{"formula": "NiRh₂S₂", "sg": "Ibam", "xc": "DFT (r2SCAN)", "permittivity at 633 nm (ε1)": -4.2, "permittivity at 633 nm (ε2)": 35}
{"formula": "Sr3Cu2O7", "sg": "I4/mmm", "xc": "DFT (r2SCAN)", "permittivity at 633 nm (ε1)": -3.8, "permittivity at 633 nm (ε2)": 7.7}
{"formula": "VMo₂Cr", "sg": "P4/mmm", "xc": "DFT (r2SCAN)", "permittivity at 633 nm (ε1)": 0.29, "permittivity at 633 nm (ε2)": 36}
{"formula": "ZrFeNiSi₂", "sg": "I4̄m2", "xc": "DFT (r2SCAN)", "permittivity at 633 nm (ε1)": 2.1, "permittivity at 633 nm (ε2)": 16}
{"formula": "Ca2MgAsN", "sg": "P4/mmm", "xc": "DFT (r2SCAN)", "permittivity at 633 nm (ε1)": 9.5, "permittivity at 633 nm (ε2)": 2.3}
{"formula": "NiAu2Zn2", "sg": "C2/m", "xc": "DFT (r2SCAN)", "permittivity at 633 nm (ε1)": -7.4, "permittivity at 633 nm (ε2)": 21}
{"formula": "YNi₆P₄", "sg": "P6̄m2", "xc": "DFT (r2SCAN)", "permittivity at 633 nm (ε1)": 1.3, "permittivity at 633 nm (ε2)": 14}
{"formula": "Ca₂NiZn", "sg": "Amm2", "xc": "DFT (r2SCAN)", "permittivity at 633 nm (ε1)": -5.7, "permittivity at 633 nm (ε2)": 14}